{"formula": "ZrCo2Zn", "sg": "Fm-3m, No. 225", "xc": "r2SCAN", "lattice parameter a [Å]": 5.982}
{"formula": "TaCo2B4", "sg": "Immm, No. 71", "xc": "LDA", "mean density of states in a window of roughly ±0.2 eV centred on EF [states/eV per atom]": 0.297}
{"formula": "CrMn3Te8", "sg": "R-3m, No. 166", "case": "isolated sheet, 1L", "xc": "rVV10", "average nearest-neighbor distance [Å]": 2.701, "distance between the outermost atomic planes [Å]": 3.210, "lattice parameter a [Å]": 7.565}
{"formula": "Sc2Rh4ZnSn", "sg": "R-3m, No. 166", "case": "(10-10) face, 6.4 Å thin film", "xc": "HSE06", "E_vac − EF [eV]": 3.87}